First-principles data

We ran vdW-DF on AlBN2 (space group Amm2) and found that its volume is 11.5 Å³ per atom.
We ran PBE on the (010) surface plane of nickel monosilicide (space group Pmmn) (9.9 Å film) and found that its density of states within about 0.2 eV of the Fermi level is 0.375 states/eV per atom.
When ordered Zr0.5Ti0.5N (space group P-6m2) is calculated with PBEsol, the density of states within about 0.2 eV of the Fermi level is 0.274 states/eV per atom.
When the (001) surface plane of scheelite-type NaO4I (11.7 Å film) is calculated with r2SCAN, the electron affinity is 5.87 eV.
We ran PBEsol on a neutral platinum self-interstitial in PtSnTe4 (space group P2/m) (24-atom cell) and found that its density of states within about 0.4 eV of the Fermi level is 0.417 states/eV per atom.
When a neutral niobium antisite on the tantalum site in NbTaO5 (space group Pm) (28-atom cell, from the pure elements) is calculated with SevenNet-l3i5 (machine-learned potential), the defect formation energy is 1.17 eV.
We ran PBEsol on the (010) surface of Sc3AlN4 (space group C2/m) (4.6 Å film) and found that its electron affinity is 3.28 eV.
We ran LDA on NiLaSi (space group I41md) and found that its energy of formation is -0.73 eV per atom.